Calculated properties

| Crystal | Space group | System | Functional | Remark | Result |
|---|---|---|---|---|---|
| Al3Zr (zirconium trialuminide) | #139 | Ti_{Al} center, the 4c Al site, D023 structure | GGA-PBEsol | not checked against measurements; it's magnetic in only some functionals | formation energy relative to the most stable Ti site in the extreme Al-rich limit, where a native defect has zero formation energy 3.52 eV; formation energy relative to the most stable Ti site in the extreme Zr-rich limit, where a native defect has zero formation energy 0.75 eV; ΔE_f relative to the most stable Ti site (midpoint chemical potentials) 1.79 eV |
| TiN(001)/a-HfO2/TiN(001) (+5.2 O/nm²) | - | N atom (bonded to 6 Ti at 2.10 to 2.12 Å; 4.3 Å into the electrode from the electrode's outer plane) in a stack | LAK ΔSCF on r2SCAN geometries | atoms' shifts narrowly missed their lab check; one small model of the interface; the stack has a lower, rebuilt form | N 1s core-electron binding energy (CEBE) from the Fermi level, with one-line calibration to experiment 397.23 eV; N 1s core-level shift (CLS) with respect to the mean line inside the electrode -0.01 eV |
| polar orthorhombic (Pca21) ZrO2 with Gd on 6.25% of the cation sites and compensating vacancies on 1.56% of the O sites | - | stress-free, one quasi-random Zr30Gd2O63 cell | r2SCAN+rVV10 | - | average Born effective charge of Gd 4.06 e; average Born effective charge of Zr 5.35 e; average Born effective charge of O -2.68 e |
| α-cristobalite SiO2(101) with 4.9 single silanols per nm² | - | reaction O-Si(SiCl3)Cl2* + H → O-Si(SiCl3)Cl* + HCl (ligand's removal by a hydrogen atom; following O-H* + Si2Cl6 → O-Si(SiCl3)Cl2* + HCl; the grafted Si is bonded to one O of the surface; SiCl3 = trichlorosilyl), 1.63 nm² cell | transition-state theory on r2SCAN+rVV10 | not checked against measurements | log10 of the gas-surface reaction rate in s⁻¹ per free site at a reactant gas pressure of 1 Torr and 100 °C -1.3; log10 of the gas-surface reaction rate in s⁻¹ per free site at a reactant gas pressure of 1 Torr and 200 °C 0.2; log10 of the gas-surface reaction rate in s⁻¹ per free site at a reactant gas pressure of 1 Torr and 300 °C 1.1; log10 of the gas-surface reaction rate in s⁻¹ per free site at a reactant gas pressure of 1 Torr and 400 °C 1.8 |
| gaseous Ti(C5Me5)(OMe)3 | - | name: trimethoxo(pentamethylcyclopentadienyl)titanium | ωB97M-V without VV10//ωB97X-D3(BJ) | not checked against measurements | orientationally averaged static electronic polarizability 30.0 Å3 |
| breakup of surface-bound SiH3CH3 into surface-bound SiH2CH3 and H fragments on (021)-oriented, Si-terminated C49 TiSi2 (crystal axes chosen so that a < c < b) | - | - | optB88-vdW//rev-vdW-DF2 | the same calculation in rev-vdW-DF2 missed its lab check; DFT didn't follow the whole path | activation energy from the adsorbed reactant 0.17 eV; transition-state energy relative to the gas-phase reactant -0.18 eV |
| surface reaction CH3_ads → CH2_ads + H_ads on single-crystal Ru(10-11) | - | - | harmonic transition-state theory on r2SCAN+rVV10//rev-vdW-DF2 | the same calculation in rev-vdW-DF2 missed its lab check on barriers | log10 of the forward rate coefficient in s⁻¹ at 200 °C 9.4; log10 of the forward rate coefficient in s⁻¹ at 300 °C 10.0; log10 of the forward rate coefficient in s⁻¹ at 400 °C 10.5; log10 of the backward rate constant in site⁻¹ s⁻¹ at 300 °C and unit coverages 6.3 |
| mono-Cl-terminated Si(100)-(2×1) (one Cl bonded to each dimer atom) | - | etch step (*Ge)(*Si)(*SiCl)SiCl → the surface without it + SiCl2(g) (SiCl2 leaving, with its neighbour's Cl; Ge in place of one of the site's Si neighbours), 1.18 nm² cell | r2SCAN+rVV10 | - | ZPE correction to the activation energy -0.10 eV |
| native oxide of Co metal (wurtzite CoO(0001) model, 5.7 bridging OH groups per nm²) | - | reaction HfCl4 → HfCl3* + Cl* at a full inhibitor layer of aniline (bound by aniline + OH* → C6H6N* + H2O; 3.6 per nm²), 1.40 nm² cell, gas at 10 Pa | transition-state theory on r2SCAN+rVV10 | not checked against measurements; from a constrained structure, not a true saddle; other bonds change too; the constraint may raise the top; with estimated vibrations | log₁₀ of the net reaction rate per surface site (s⁻¹) at 150 °C, side reactions ignored 4.2; log₁₀ of the net reaction rate per surface site (s⁻¹) at 250 °C, side reactions ignored 4.1; log₁₀ of the net reaction rate per surface site (s⁻¹) at 350 °C, side reactions ignored 4.0 |
| low-density a-InGaZnO4 (ρ = 5.24 g/cm³) | - | O atom (bonded to 2 In, 1 Ga and 1 Zn; 3.71 Å from the defect) at an O vacancy (charge 0; the missing O was bonded to 2 In and 2 Zn; nearest metals In at 1.5 Å, Zn at 2.3 Å, In at 2.3 Å, Zn at 3.3 Å and Ga at 3.4 Å) | LAK on r2SCAN geometries | such values missed their lab check; a learned potential made the glass; the sign means little, as η is near 1 | ¹⁷O quadrupolar coupling constant C_Q -1.46 MHz |
| gaseous VI | - | name: vanadium monoiodide | B2GP-PLYP-D3(BJ)//ωB97X-D3(BJ) | not checked against measurements; probably a little low, as the bonds to iodine come out too short | vertical EA 1.15 eV |
| the reaction AlF* + H* → Al* + HF* on Al/Ir-terminated IrAl(110) | - | - | r2SCAN+rVV10//rev-vdW-DF2 | the same calculation in rev-vdW-DF2 missed its lab check; no saddle was found on the path; the top lies below the separated reactants or products | proposed-path barrier height with the reactants adsorbed far apart as the zero of energy 2.79 eV |
| 2-atom Pt cluster on clean Ge(100), p(2×2) asymmetric-dimer reconstruction | - | lowest form found, including any reaction with the surface | rev-vdW-DF2 | the same calculation in r2SCAN+rVV10 missed its lab check; an atom lies within the surface; may include a change of the surface itself; it reacts with the surface, and a lower structure may well be missing | energy gain per atom on clustering of isolated adatoms (positive if clustering is favourable) 0.69 eV |
| Ta3N5 (tritantalum pentanitride) | #63 | B_{N} center, on the 4c site with 4 Ta neighbours at a mean 2.14 Å, with chemical potentials relative to the elements of -1.73 eV for B and -1.02 eV for N | r2SCAN with HSE06 band edges | a lower state may be missing; not checked against measurements | formation energy (charge +4, Fermi level at VBM) -2.99 eV; formation energy (charge 0, Fermi level at VBM) 4.38 eV |
| surface reaction NHN_ads → N2_ads + H_ads on single-crystal Rh(211) | - | - | optB88-vdW//rev-vdW-DF2 | the same calculation in rev-vdW-DF2 missed its lab check; the barrier may be far too high, as the path may not begin at the reactant's lowest pose | activation energy from the adsorbed reactant 0.84 eV |
| SiO2 on Si(001) | - | Si atom (bonded to 4 O at 1.60 to 1.62 Å; 5.6 Å into the amorphous SiO2 from the interface) (the higher in binding energy of 2 such) in a stack | HSE06 ΔSCF | atoms' shifts narrowly missed their lab check; one small model of the interface; the frozen core made Si's shifts 12% too large in test molecules; includes this model's interface dipole | ΔBE(Si 2p) vs. the mean in the Si interior 4.11 eV |
| gas-phase reaction InCl2(OMe) → InHCl2 + HCHO | - | - | transition-state theory on ωB97M-V//PBE0-D3(BJ) | not checked against measurements | log10 of the HPL rate constant k∞ in s⁻¹ at 200 °C -2.7; log10 of the HPL rate constant k∞ in s⁻¹ at 300 °C 0.0; log10 of the HPL rate constant k∞ in s⁻¹ at 400 °C 2.0 |
| [MoO3(C2H3NO2)]²⁻ dissolved in water | - | distorted trigonal bipyramidal, singlet, ligand bound by 1 O on N and 1 carbonyl O; ligand, in any protonation state: acetohydroxamate | B3LYP-D4/C-PCM with no outer waters | - | bond length from Mo to the ligand's O on N 2.025 Å; bond length from Mo to the ligand's carbonyl O 2.176 Å; bond length R(Mo–O_oxo) 1.755 angstrom |
| [CoCl4]²⁻ dissolved in water | - | tetrahedral, quartet | B3LYP-D4/C-PCM with no outer waters | - | Co–Cl bond length 2.324 angstrom |
| HfO2 in the tetragonal P42/nmc structure with Pb replacing 9.38% of the cations, charge-balanced by vacancies on 4.69% of the O sites | - | stress-free, one quasi-random Hf29Pb3O61 cell | HSE06 hybrid DFT | not checked against measurements; the tetragonal cell is distorted, and is tetragonal only on average | smallest of the three pseudocubic lattice parameters 5.111 angstrom; second-longest pseudocubic lattice parameter 5.118 angstrom; largest pseudocubic lattice parameter 5.181 angstrom |
| gaseous NiH2 | - | name: nickel dihydride | ωB97X-D3(BJ) | a ground state's spin is unsure | harmonic vibrational frequency of mode 1 of 3 (ascending order) 626 1/cm; harmonic vibrational frequency of mode 2 of 3 (ascending order) 1759 1/cm; harmonic vibrational frequency of mode 3 of 3 (ascending order) 1867 1/cm |
| initially clean monoclinic ZrO2(-111) with 1.5 HBr per nm² adsorbed | - | 1.33 nm² cell | r2SCAN+rVV10 | - | change in vacuum level on surface modification, aligned to the potential in the slab interior 0.31 eV |
| Sc-substituted wurtzite GaN (16.7% cation-site substitution) | - | (0001) film at -1% biaxial strain, one quasi-random Ga40Sc8N48 cell | r2SCAN+rVV10 | the same calculation in HSE06 missed its lab check | calculated electronic band gap (counting any defect levels) 2.8 eV |
| the aqueous cleavage of the Si-Ge bond of Si(GeH3)2(OH)-GeH3 (a cluster model of SiGe) by water | - | 3 further explicit waters, in pure water, an alternative to the lowest path found, direct path with no adduct | PBE0-D3(BJ)/SMD//B3LYP-D4 | this method missed its lab check; ωB97M-V's barriers for Ge and SiGe are far above those from measured etch rates | Gibbs energy of activation at 25 °C taken as the largest increase from the reactants or any preceding minimum 91.6 kJ mol⁻¹ |